Calculated properties

crystal & space group & system & functional & remark & result \\
\hline
hydrogen-terminated germanium (111) with one Ge-H bond per top-layer atom & - & etch step (*Ge)SiHF2 + HF(g) → *GeH + SiHF3(g) (HF breaking the last Si-Ge back bond), computational cell spanning 1.25 nm² in the surface plane & r²SCAN+rVV10 & this method missed its lab check on barriers & activation barrier (from the adsorbed state) 1.28 eV; transition-state energy (relative to the separated reactants) 1.01 eV; reverse barrier (from the adsorbed products) 2.48 eV \\
decomposition of surface-bound CH₂C(CH)CH₂ to surface-bound CH₂C(C)CH₂ and hydrogen adatom on Ru(101̄5) & - & - & rev-vdW-DF2 & not checked against measurements & reaction energy (each species adsorbed separately) -0.76 eV \\
Pca2₁ Hf₀.₅Zr₀.₅O₂ with 6.25% La on cation sites, compensated by vacancies on 1.56% of O sites & - & film orientation (111), +3% biaxial strain, single quasi-random Hf₁₅Zr₁₅La₂O₆₃ supercell, lowest unconstrained path located for switching 32 formula units & HSE06 on r²SCAN+rVV10 geometries & - & theoretical band gap (at the transition state) 5.01 eV \\
InGaZnO₄ in the amorphous state & - & O atom (bonded to 1 In, 1 Ga and 2 Zn; 2.92 Å from the defect) at an O vacancy (charge 0; the missing O was bonded to 3 In and 1 Zn; nearest metals In at 1.5 Å, In at 2.0 Å, In at 2.4 Å, Zn at 2.5 Å and Zn at 3.1 Å) & LAK on r²SCAN geometries & such values missed their lab check; a learned potential made the glass & quadrupole coupling C_Q of ¹⁷O 2.58 MHz \\
hydroxylated m-HfO₂(1̄11) (2.3 terminal OH and 2.3 μ-OH per nm²) & - & band of the O-H stretch of OH bonded to Hf (one mode per cell) at the reacting site before the step O-H* + SiMe3Cl → O-SiMe3* + HCl, cell covering 1.3 square nanometres & PBEsol & not checked against measurements; rough, from few k-points & infrared intensity (per cell, summed over both in-plane directions) 9.7 km/mol \\
thermal ALD of Ir on Ir(111) from Ir(cod)Cp, then chd & - & doses: 10 Pa for 2 s then 100 Pa for 10 s, with 5 s purges, chd: 1,3-cyclohexadiene, cod: 1,5-cyclooctadiene & a mean-field microkinetic model on r²SCAN+rVV10//rev-vdW-DF2 (worse than guessing on published processes) & this model missed its lab check; the model has no sink for the precursor's carbon, so any that stays limits growth; no growth of Ir, with solid C favoured; that may be false, as this functional puts deposition too far uphill; not yet steady & net Ir growth per cycle (300 °C) 0.0086 atoms/nm² \\
loss of one F atom from adsorbed MoF₂ to the Mo(110) surface, leaving MoF* and F*, at an oxygen precoverage of 6.2 atoms per nm² & - & 1.12 nm² of surface per periodic cell & rev-vdW-DF2 & this method puts whole depositions too far uphill; the layer rearranges into a higher form than its reference, and a lower one may exist & reaction energy (each species adsorbed separately) 0.03 eV \\
formation of neutral [Al(C₆H₄O₂)(OH)(H₂O)₃] and H⁺ from the [Al(C₆H₄O₂)(H₂O)₄]⁺ cation in water & - & ligand, in any protonation state: catecholate & PBE0-D3(BJ)/SMD//B3LYP-D4 with no outer waters and a literature proton hydration energy & the same calculation in ωB97M-V/SMD missed its lab check; the method's mean absolute error on like measurements is 4.1 log units & pKa at 25 °C 3.9 \\
α-cristobalite SiO2(101) with 4.9 single silanols per nm² & - & N atom (in Cl4H2NSi2; bonded to 2 H and Si; accepting an H bond from O, donating an H bond to O) of the adsorbed product of the step O-Si(SiCl3)Cl2* + NH3 → O-Si(SiCl3)Cl(NH2)* + HCl (earlier: Si2Cl6 binds at O-H and loses Cl as HCl; SiCl3 = trichlorosilyl), coverage 0.61 per nm² & HSE06 ΔSCF on r²SCAN+rVV10 geometries & not checked against measurements; the product may have lower forms & core-level N 1s binding-energy shift (relative to N bonded to 3 H in gaseous NH3) -0.57 eV \\
an isolated pair of neutral Be and Cs atoms & - & lowest electronic state found, relative to the separate atoms & scalar-relativistic ωB97M-V & not checked against measurements & interaction energy (1.5 Å apart) 11.27 eV; interaction energy (1.6 Å apart) 8.357 eV; interaction energy (1.8 Å apart) 5.081 eV; interaction energy (2 Å apart) 3.342 eV; interaction energy (2.2 Å apart) 2.102 eV; interaction energy (2.4 Å apart) 1.280 eV \\
Li2AgPb & F-43m & r2SCAN structure & HSE06 + Boltzmann transport with a constant mean free path & not checked against measurements & transverse orbital magnetoresistance Δρ/ρ (averaged over three axes, with field times mean free path at 100 T nm) 0.77 %; transverse orbital magnetoresistance Δρ/ρ (averaged over three axes, with field times mean free path at 1000 T nm) 24 %; longitudinal orbital magnetoresistance Δρ/ρ (averaged over three axes, with field times mean free path at 100 T nm) 0.83 %; longitudinal orbital magnetoresistance Δρ/ρ (averaged over three axes, with field times mean free path at 1000 T nm) 19 % \\
GeF₂Cl₂⁺ → F⁺ + GeFCl₂ in the gas phase & - & - & ωB97M-V//ωB97X-D3(BJ) & not checked against measurements & dissociation energy at 0 K 10.47 eV \\